DFT results

At the GGA-PBE level, tetragonal AlAgPtCo (P4mm) shows a calculated density of 11.18 g/cm3 and an avg. NN distance rNN of 2.576 Å.
At the GGA-PBEsol level, orthorhombic Al₃AsSb₂ (Imm2) shows a calculated density of 4.106 g/cm3, an avg. NN distance rNN of 2.534 Å, a lattice parameter a of 4.250 Å, a cell length b of 12.72 Å, a lattice constant c of 5.977 Å and an Al-site bond length averaged over the 4 nearest neighbours of 2.598 Å.
At the GGA-PBE level, hexagonal VTaN₂ (P-6) shows a lattice parameter a of 5.093 Å, a lattice constant c of 5.595 Å, a calculated density of 10.30 g/cm3, an avg. NN distance rNN of 2.047 Å, a minimum distance from N to its nearest neighbors of 2.023 Å and a distance from nitrogen to the furthest atom in its first coordination sphere of 2.127 Å.
According to r²SCAN, trigonal VNb₂Ta₃N₆ (P3) has a volume per atom of 11 Å³ per atom.